At the PBE level, SnSi3Ge4 (R3m) (-1.5% biaxial strain in the (0001) plane) shows a volume of 23.2 Å^3/atom.